| Crystal | Space group | System | Theory | Remark | Result |
|---|---|---|---|---|---|
| HgCd4O5 | C2/m | - | r2SCAN+SOC | The undoped crystal's own electrons and holes change the coefficient by 10 μV/K or more up to 10²¹ per cm³ at 300 K, up to 10²¹ at 600 K and up to 10²¹ at 900 K, and the second set's often at heavier doping and lower temperature too. Those values hang on the overlap, and on giving electrons and holes the same relaxation time. r2SCAN can close a real gap | relaxation-time-normalized conductivity at 300 K (undoped, third-highest principal value) 18 ×10¹⁸ per Ω m s; relaxation-time-normalized conductivity at 600 K (undoped, third-highest principal value) 21 ×10¹⁸ per Ω m s; relaxation-time-normalized conductivity at 900 K (undoped, third-highest principal value) 26 ×10¹⁸ per Ω m s |
| WO3 | Pbcm | - | r²SCAN | - | percent expansion of the a axis for 1% volume expansion 0.40; axial strain εb (%) at a volume strain of 1% 0.44; percent change in lattice parameter c per 1% change in volume 0.16 |
| NaTaN2 (sodium tantalum nitride) | R-3m | conduction-band electrons | r2SCAN+SOC | - | maximum power factor per unit relaxation time (PF/τ) at 300 K 15 ×10¹⁰ W/(m K² s); maximum power factor per unit relaxation time (PF/τ) at 600 K 44 ×10¹⁰ W/(m K² s); maximum power factor per unit relaxation time (PF/τ) at 900 K 82 ×10¹⁰ W/(m K² s) |
| wurtzite AlN | - | - | r²SCAN | - | rms thermal displacement of Al atoms parallel to c at 298 K 0.057 Å; rms vibrational amplitude of aluminum in a direction perpendicular to c at 298 K 0.054 Å; rms thermal displacement of N atoms parallel to c at 298 K 0.059 Å; rms vibrational amplitude of nitrogen in a direction perpendicular to c at 298 K 0.057 Å |